Calculated properties

ordered In0.5Ga0.5P0.75Sb0.25 (Amm2, No. 38), uniaxially strained by -2.4% along [100], zero transverse strain by GGA-PBE => strain-induced change in total energy 5.237 meV per atom, uniaxial stress (tension positive) -2.740 GPa
InGa3Se4 (Cm), -0.8% biaxial strain in the (100) plane by optB88-vdW => harmonic average of the effective mass of holes over crystal directions 0.225 m₀
SnAsSe, 2D form by r2SCAN+rVV10 => conduction band minimum below the vacuum level 4.0 eV
chromium(IV) oxide (CrO2) (Pbcn, No. 60) by PW91 (remark: doubtful: it includes the strain energy of another functional's geometry) => energy relative to the rutile phase 33.53 meV per atom
ZrSi3O8 (Fmm2, No. 42) by GGA-PBE (remark: doubtful: it includes the strain energy of another functional's geometry) => formation enthalpy -2.8 eV per atom
face-centered cubic elemental antimony by GGA-PBEsol => D(E) averaged from about 0.2 eV below to about 0.2 eV above EF 0.684 states/eV per atom, mean carrier speed at the Fermi energy 14.19 10⁵ m/s
Hf2ZrVO8 (Cmmm, No. 65), (001) plane strained biaxially by -2.4% by SCAN => magnetic moment 0.1 μB/atom
VPO3 (R3m, No. 160) by AM05 (remark: not the ground state) => largest atomic spin magnetic moment 1.655 μ_B